| crystal | space group | case | method | remark | energy relative to the Imm2 order [meV/atom] |
|---|---|---|---|---|---|
| SnGe2SiO8 | Pmmm, No. 47 | - | LDA | doubtful: it includes the strain energy of another functional's geometry | 9.434 |
| Ga3PAs2 | Cm, No. 8 | Cm order | PBEsol | - | 2.091 |
| LaLuAl2O6 | Pmma, No. 51 | Pmma order with 67% unlike pairs | r2SCAN+rVV10 | doubtful: it includes the strain energy of another functional's geometry | 12.62 |
| Al3P2As | Cm, No. 8 | - | LDA | doubtful: it includes the strain energy of another functional's geometry | 1.752 |
| Ga3AsSb2 | Cc, No. 9 | Cc order | PBE | doubtful: it includes the strain energy of another functional's geometry | -1.311 |
| MgZn2O3 | Cm, No. 8 | - | PBE+D3 | doubtful: it includes the strain energy of another functional's geometry | 0.514 |
| GaAl2Sb3 | Cm, No. 8 | - | PET-MAD-S 1.6 (machine-learned potential) | - | -0.735 |
| Zn3S2Se | Cm, No. 8 | Cm order | PET-OMAD-S (machine-learned potential) | - | 2.310 |
| Pb2ZrSnO6 | Pmm2, No. 25 | - | PBEsol | - | 8.136 |
| CdZn2Se3 | Cm | Cm order | Stillinger-Weber (force field) | - | 2.781 |
| BaSrZr2O6 | P4/mmm | P4/mmm order with 67% unlike pairs | PW91 | doubtful: it includes the strain energy of another functional's geometry | 11.23 |
| GaScAl2O6 | Pmma, No. 51 | Pmma order with 67% unlike pairs | LDA | doubtful: it includes the strain energy of another functional's geometry | 12.64 |